Simulation summary

According to ωB97X-D3(BJ), gaseous Mo(C2H4)(CO)2 (name: dicarbonyl(ethylene)molybdenum) has a shortest distance from the central molybdenum atom to a ligand carbon atom of 1.900 Å, a maximum Mo–C distance (central atom to ligand) of 2.168 Å, a ∠C–Mo–C of 82 degrees and a C-Mo-C2H4 angle of 96 degrees.